| Crystal | System | Method | Result |
|---|---|---|---|
| second transition state in the aqueous cleavage of the Si-As bond of SiH2(OH)-AsH2 (a cluster model of arsenic-doped silicon) by F⁻ | 3 further explicit waters, etchant at 1 mol/L, associative path; at this point: Si-As breaks | B3LYP-D4/C-PCM | interatomic distance r(Si-As) for the bond to the departing group 3.271 Å; unsigned wavenumber of the imaginary mode 72 cm⁻¹ |
| first transition state in the aqueous cleavage of the Si-As bond of Si(OH)3-AsH2 (a cluster model of arsenic-doped silicon) by OH⁻ | 3 further explicit waters, etchant at 1 mol/L, associative path; at this point: Si-O forms and H transfer | B3LYP-D4/C-PCM | interatomic distance r(Si-As) for the bond to the departing group 2.377 Å; unsigned wavenumber of the imaginary mode 186 cm⁻¹; interatomic distance r(Si-O) for the developing bond 2.365 Å; angle of the bond being formed to the leaving-group bond 81 degrees |
| the first transition state in the aqueous oxidation of the Si-As bond of SiH2(OH)-AsH2 (a cluster model of arsenic-doped silicon) by H2O2 | 3 further explicit waters, etchant at 1 mol/L, multistep oxidation; at this point: Si-O forms and H transfer | B3LYP-D4/C-PCM | interatomic distance r(Si-As) for the bond to the departing group 2.491 Å; unsigned wavenumber of the imaginary mode 415 cm⁻¹; interatomic distance r(Si-O) for the developing bond 1.947 Å; angle of the bond being formed to the leaving-group bond 173 degrees |